Calculated properties

LAK + Boltzmann transport run on fluorite PtAl2(110) with 8.1 O atoms per nm², deposited at random and annealed, sample-averaged (N = 2), 148 Å² surface area per cell (remark: the same calculation in r2SCAN missed its lab check on pure metals) finished: degree of diffuse electron scattering, 1 - p (0 when purely specular) = 0.847, thickness-normalized surface resistivity contribution, Δρ·t per surface, thick film, current-direction average = 12.33 μΩ cm nm, surface-scattering contribution to the resistivity–thickness product per surface, thick-film limit, current along [11̄0] = 11.23 μΩ cm nm, surface-scattering contribution to the resistivity–thickness product per surface, thick-film limit, current along [001] = 13.42 μΩ cm nm
HSE06 hybrid DFT run on near-interfacial Cu_i defect in an a-Al₂O₃/a-InGaZn₄O₇ stack, host a-Al₂O₃, depth from interface 1: 1.8 Å, bonded neighbors: 4 O at q = +3, 4 O at q = +1 (remark: one site in one model; not converged with the cell's size; this method missed its lab check) finished: defect effective U parameter centered on charge state +2 = 1.97 eV
rev-vdW-DF2 run on adsorbate-free Co(0001) surface, ordered monolayer of the phosphonic acid C10H6F17O3P (R-PO(OH)2 → RPO3H* + ½ H2, R = 1H,1H,2H,2H-perfluorodecyl), 3.81 molecules/nm², 2 per cell (remark: this kind of calculation missed its lab check) finished: film thickness from the topmost atom of the uncoated substrate to the topmost atom of the monolayer, ignoring hydrogen = 16.0 Å
ωB97X-D3(BJ) run on product complex of the gas-phase ligand exchange Ir(acac)(cod) + SiH3N(CH3)2 → Ir(N(CH3)2)(cod) + SiH3OC(CH3)(CHC(CH3)(O)), singlet; acac: acetylacetonate, cod: 1,5-cyclooctadiene finished: Mayer bond order of the longer additional Ir-H bond between the two reactants = 0.36, Hirshfeld fragment charge (first reactant) = 0.02 e
r2SCAN meta-GGA run on amorphous 4:2:3 indium-gallium-zinc oxide, O atom (bonded to 2 In and 2 Ga; 3.37 Å from the defect) at an O vacancy with one H 2.2 Å away (charge -1; as H on metal; the missing O was bonded to 2 In and 2 Ga; the metals nearest to the vacant site are In at 1.5 Å, Zn at 1.7 Å, In at 2.3 Å, Ga at 2.8 Å and Ga at 3.7 Å) (remark: such values missed their lab check; a learned potential made the glass; metals trap two of the electrons, and in HSE06 such forms are almost never as stable as charge +1) finished: ¹⁷O QCC (C_Q) = 2.67 MHz, asymmetry parameter η of the electric field gradient tensor = 0.61
r²SCAN+rVV10//rev-vdW-DF2 run on SiHI2 adsorbed on Si-terminated NbSi2(10-12) precovered with 7.8 CH3O per nm², 1.53 nm² cell (remark: the same calculation in rev-vdW-DF2 missed its lab check on clean surfaces; the surface itself rearranges; includes a transfer of charge that depends on the cell, and is probably overstated) finished: formation energy relative to HI(g), SiH₄(g) and H₂(g) = -1.09 eV
DD-r²SCAN run on Si2N2O [Cmc21], Cr on Si's site, net spin 3 μB at charge -3 and 4 μB at charge -4 (remark: one charge is never the lowest (negative U); the same atoms are lower as another defect; the spin is unsure; an unsure charge correction; such barriers missed their lab check, and real ones can be far lower) finished: ΔE_b for electron capture, q = -3 (classical, from potential energy curves along the configuration coordinate) = 0.02 eV, Marcus electron-capture barrier, q = -3 = 0.02 eV
binary-encounter-Bethe (BEB) theory on G0W0 levels//ωB97X-D3(BJ) run on gaseous In(OEt)3, name: triethoxoindium (remark: not checked against measurements) finished: total electron-impact ionization cross section at 10 eV = 0.00916 Å², total electron-impact ionization cross section at 12 eV = 0.905 Å², total electron-impact ionization cross section at 15 eV = 3.22 Å², total electron-impact ionization cross section at 20 eV = 8.90 Å², total electron-impact ionization cross section at 30 eV = 17.5 Å², total electron-impact ionization cross section at 50 eV = 25.2 Å²
r²SCAN+rVV10 run on β-Ga₂O₃ (010) surface without adsorbates, surface Ga atom (bonded to H and 3 O; 0.1 Å above the adsorbate-free surface's top heavy atom) beside reacted SiH4 (split into SiH3 (on O) and H (on Ga)), adsorbed at a surface density of 0.73 × 10¹⁴ per cm² (remark: the surface is metastable, as it has a lower form; other products may be lower) finished: internuclear distance of the gallium-hydrogen bond = 1.53 Å, minimum bond distance r_min(Ga–O) = 1.85 Å, maximum Ga–O bond length = 1.96 Å
DD-RSH-CAM run on rhombohedral YOF [R3̄m, rhombohedral], Cd(Y) defect finished: nearest-neighbour Cd–O distance, charge state -5 = 2.63 Å, displacement of Cd from the lattice site in charge state -5 = 0.61 Å
DD-PBE0 on r²SCAN+rVV10 geometries run on Cd-alloyed BaTiO₃ perovskite with 1 Cd on the Ba sublattice per 8 formula units, stress-free cell, SG Cm (remark: not checked against measurements; functionals give different space groups) finished: computed energy gap = 3.35 eV
r2SCAN meta-GGA run on amorphous In-Ga-O with In:Ga = 1:5, Ga atom (bonded to 5 O; 3.78 Å from the defect) at an O vacancy holding two H (charge +2; as one H on metal and a hydroxyl; the missing O was bonded to 3 Ga; nearest metals Ga at 1.9 Å, Ga at 1.9 Å, Ga at 3.1 Å, Ga at 3.8 Å and Ga at 3.9 Å) (remark: such values missed their lab check; a learned potential made the glass) finished: C_Q(⁷¹Ga) = 10.9 MHz, asymmetry parameter η of the electric field gradient tensor = 0.27
HSE06 hybrid DFT run on Si dangling bond (backed by three C) with added NH2 near the interface of nitrided SiO2 on the polar faces of 4H-SiC, 4H-SiC (0001) Si-face/SiO₂ after nitridation, interface 1, 0.7 Å into the 4H-SiC (remark: one site in one model; shallow levels aren't counted; a lower structure may be missing; its depth differs with its charge) finished: stable charge state q for all Fermi levels in the 4H-SiC gap = 0.00 e
RPBE on rescaled r²SCAN geometries run on WN [Pm3̄m, cubic], B bound to the N vacancy, B coordinated by 6 W (remark: not checked against measurements; a site further from the vacancy may bind it more) finished: E_b of interstitial B to the vacancy (no ZPE, E_b > 0 for attraction) = -0.01 eV, E_b(B–vacancy) for interstitial B (positive = bound, incl. r²SCAN ZPE) = -0.01 eV
rev-vdW-DF2 run on elementary step CH₃OH* → CH₃O* + H* on CO-covered Mo(110) with 12.5 preadsorbed CO per nm², lateral cell area: 1.12 nm² finished: breaking O-H bond distance at the TS = 1.19 Å, magnitude of the imaginary frequency at the transition state in the rigid-slab approximation = 967 1/cm, Q_ads^TS (Bader, net) = -0.22 e, ZPVE correction to the forward barrier height = -0.17 eV
r2SCAN meta-GGA run on interstitial Cu at the Σ3 (111)[1-10] symmetric tilt grain boundary in rock-salt TiN, most stable interstitial site, one solute atom per 0.70 nm² (remark: not checked against measurements) finished: segregation energy referenced to an interstitial site in bulk TiN (negative values favor segregation) = -0.16 eV